Simulation summary

1. rutile TiO2 (P42/mnm), vacancy of Ti, charge 0, spin 1, about C1 symmetry, nucleus: Ti with 6 O at 1.75 to 2.41 Å, 3.12 Å from the atom with the most spin: DFT-HSE06 (remark: the state is in doubt) principal value of A(⁴⁷Ti) with the smallest magnitude 0.25 MHz, ⁴⁷Ti principal hyperfine coupling constant (intermediate in magnitude) 0.30 MHz, largest-magnitude principal value of the ⁴⁷Ti hyperfine tensor -1.68 MHz, core correction A1c to the isotropic ⁴⁷Ti HFCC 0.07 MHz